{"formula": "GaAlNP", "sg": "R3m", "xc": "MACE-MPA-0 (machine-learned potential)", "Voigt–Reuss–Hill shear modulus [GPa]": 42.84, "E_VRH [GPa]": 110.7, "single-crystal elastic constant C11 [GPa]": 144.6, "single-crystal elastic constant C12 [GPa]": 58.53, "single-crystal elastic constant C13 [GPa]": 49.76, "single-crystal elastic constant C33 [GPa]": 195.0}
{"formula": "Zr2Cd", "sg": "P63/mmc", "case": "on the lattice of Zr2In", "xc": "r2SCAN", "mean NN distance [Å]": 2.957, "average of the 11 shortest interatomic distances from the Cd site [Å]": 3.142}
{"formula": "SrZnInAl2", "sg": "Imm2", "case": "constrained to the SrZnInGa2 lattice", "xc": "HSE06", "theoretical energy gap [eV]": 0.00}
{"formula": "Sc2Co3Ir", "sg": "R-3m", "xc": "HSE06", "softest optical mode frequency at q = 0 (negative if unstable) [1/cm]": 48.33}